DFT results

With DFT (r2SCAN), we obtain for PdAg2 (Pnma) a mean atomic volume of 16.6 Å^3/atom.
Calculations on Sr8Te3SeH8 (C2/m) with DFT (r2SCAN) yield a mean atomic volume of 22.1 Å^3/atom.